Calculated properties

DFT (r2SCAN) predicts that CaLaGe3 (Cmcm) has a cell volume per atom of 24 Å^3/atom.

r²SCAN+rVV10 predicts that Cu₅Ni₄Mg₉Sb₉ (I4̄m2, #119) has a cell volume per atom of 19 Å^3/atom.

DFT (r2SCAN) gives GaSi₁₈As₆ (P3̄1m, #162) a cell volume per atom of 22 Å^3/atom.

r²SCAN+U gives a (11̄0) slab of Mn₈Ca₆Na₂H₃Si₁₅BO₄₅ (P1, #1) a specific surface energy of 0.8 J/m².

DFT (r2SCAN) predicts that Ca₃Si₂Se₆ (C2/m, #12) has a cell volume per atom of 28 Å^3/atom.

DFT (r2SCAN) gives BeMgTe₂ (I4̄2d, #122) a total magnetic moment per atom of 0.0 Bohr magnetons per atom.

DFT (r2SCAN) predicts that Mg₃N₂ (R3̄c, #167) has a compression modulus of 122 GPa.

DFT (r2SCAN) predicts that Al₃CuPN₅ (P2₁, #4) has a compression modulus of 215 GPa.

r²SCAN+rVV10 predicts that HfTmRbSe₄ (P1̄, #2) has a cell volume per atom of 31 Å^3/atom.

DFT-PBEsol predicts that a (101) slab of PtGe₃O₈ (P4̄2₁m, #113) has a specific surface energy of 1.2 J/m².

DFT (r2SCAN) gives Al₃AuSc₂ (P4₃32, #212) (non-spin-polarized) a formation energy from the elements of -0.7 eV/atom.

DFT (r2SCAN) gives HfSi2N4 (P-3m1) a cell volume per atom of 11 Å^3/atom.

r²SCAN+U predicts that TiHfCa₂O₆ (R3, #146) has a cell volume per atom of 13 Å^3/atom.

r²SCAN+U predicts that Tl2W3O12 (C2/c) (remark: the crystal is unstable) has a reaction energy for O₂ evolution of -0.83 eV per molecule.

DFT-PBEsol predicts that the (310) surface of NaSr4O4F (I4/m) has a specific surface energy of 0.5 J/m².

DFT (r2SCAN) predicts that CoVAs (F4̄3m, #216) (elements: metals) (remark: another defect is cheaper) has an E_form of the lowest-energy stoichiometric antisite pair of 1.19 eV.

r²SCAN+rVV10 predicts that Si2O(BO3)2 (Pnn2) has a total magnetic moment per atom of 0.0 Bohr magnetons per atom.

PET-MAD corrected by r²SCAN, by classical dynamics gives Bi₅Y₃O₁₂ (I4̄3m, #217) (element: O, temperature: 1200, vacancies: 2) a log10 of the O tracer diffusion coefficient (or its upper bound) at 1200 K with 2% O vacancies, from MD with a DFT-corrected potential of -6.65 cm²/s and a log₁₀ of the 1200 K O ionic conductivity σ (O vacancy fraction 2%, may be an upper limit) of -1.62 log₁₀ of S/cm.

DFT (r2SCAN) gives Bi₂CoFe₄ (I4/mcm, #140) a largest atom-resolved magnetic moment of 2.94 μB, a net magnetization of 1.27 T, a spin polarization ratio at the Fermi energy (absolute value) of 61 % and a min(E_non-FM) − EFM of 9 meV per magnetic atom.

DFT (r2SCAN) predicts that a neutral nitrogen vacancy (V_N) in ZrCaN₂ (R3̄m, #166) has a M_tot(with vacancy) − M_tot(pristine) of 0.00 μB.

DFT (r2SCAN) gives a (0001) slab of Ga₄Hg₂Y₃Ge₂ (P3̄m1, #164) a work function of 4.3 eV.

r²SCAN+rVV10, without spin-orbit coupling, averaged at 300 K, over all directions gives AuCs₄I₃ (P4/mmm, #123) an average effective mass of holes of 1.66 m_0.

an optimally tuned hybrid (PBE-based, with a spin-orbit correction) gives Mo₂ZnO₇ (P2₁/c, #14) an excess of the minimum direct energy gap over Eg as predicted by the optimally tuned hybrid of 0.01 eV.

DFT (r2SCAN) predicts that Al₃CuLa (C2/m, #12) has a cell volume per atom of 20 Å^3/atom.

hybrid DFT (HSE06) predicts that Na4MgWN4 (I222) has a computed energy band gap of 2.9 eV.

r²SCAN+rVV10 predicts that W₂Li₃N₅ (Cmc2₁, #36) has a computed smallest direct gap of 2.42 eV.

DFT-PBEsol gives a (103) slab of Fe₄Ti₂GeSi (P4/mmm, #123) (non-spin-polarized) a specific surface energy of 3.4 J/m².

r²SCAN+rVV10 gives CdSb2O6 (P42/mnm) a cell volume per atom of 12 Å^3/atom.

DFT (r2SCAN) gives a (210) slab of TaScGe (Pnma, #62) a work function of 4.2 eV.

the study of adsorption in the RPA (on RPBE's orbitals and structures) predicts that a (101) slab of L10 ZnPt (sites: 2) has a RPA energy of atop CO relative to its most stable non-atop site of -0.29 eV.

r²SCAN+rVV10 gives Bi₂Sn₂Mo₁₅ (P4/mmm, #123) a cell volume per atom of 18 Å^3/atom.

G0W0 from r²SCAN predicts that Pa₂N₃F (P4₂/mcm, #132) (start: r²SCAN) has a minimum direct G0W0 band gap (r2SCAN starting point) of 2.91 eV and a r2SCAN-based G0W0 direct–fundamental gap difference of 0.11 eV.